Crystal	Space group	Theory	Atomic volume [Å³ per atom]
Al4As4InSb	Imm2	hybrid DFT (HSE06)	25.2
Ge4P4Ru	P1	DFT-PBEsol	17.9